Simulation summary

* a shorted capacitor of tetragonal (P4mm) PbTiO3 (001) between Pt(001) electrodes, 25 cation planes thick, ending in TiO2, fcc Pt strained to fit the film, abrupt single-domain model: TASK on r2SCAN+rVV10 geometries (remark: the same calculation in HSE06 missed its lab check) electron barrier height for polarization directed away from the interface 1.12 eV, electron injection barrier at the electrode to which the polarization points 0.61 eV, hole Schottky barrier height with polarization pointing away from the interface 1.42 eV, Φp (P pointing toward the interface) 1.94 eV
* Mo/o-Hf0.5Zr0.5O2/Mo stack in short circuit ((001)-oriented Pca2_1 film, (110)-oriented metal), 8 cation planes thick, ordered alloy, bcc Mo strained to fit the film, abrupt single-domain model, polarization counted from cubic fluorite, with Y in place of all the outermost cations and 1/2 O removed for each outermost cation at its top interface, polarized away from the top interface: HSE06 band edges on the r2SCAN+rVV10 line-up (remark: this method missed its lab check) electron barrier height for polarization directed away from the interface 3.48 eV, electron injection barrier at the electrode to which the polarization points 1.77 eV, hole Schottky barrier height with polarization pointing away from the interface 2.26 eV, Φp (P pointing toward the interface) 3.96 eV
* Ru/o-Hf0.5Zr0.5O2/Ru stack in short circuit ((111)-oriented Pca2_1 film, (0001)-oriented metal), 6 cation planes thick, ordered alloy, hcp Ru strained to fit the film, abrupt single-domain model, polarization counted from cubic fluorite, with La in place of all the outermost cations and 1/2 O removed for each outermost cation at its top interface, polarized toward the top interface: r2SCAN+rVV10 (remark: the same calculation in HSE06 missed its lab check) electron barrier height for polarization directed away from the interface 1.75 eV, electron injection barrier at the electrode to which the polarization points 2.20 eV, hole Schottky barrier height with polarization pointing away from the interface 2.77 eV, Φp (P pointing toward the interface) 2.32 eV